{"formula": "alpha-Ti₃AlC₂", "xc": "r²SCAN+rVV10", "density of states within about 0.4 eV of the Fermi level [states/eV per atom]": 0.297}
{"formula": "ZrW₂MoSe₈", "sg": "P6̄m2, No. 187", "xc": "PBE", "density of states within about 0.4 eV of the Fermi level [states/eV per atom]": 0.188}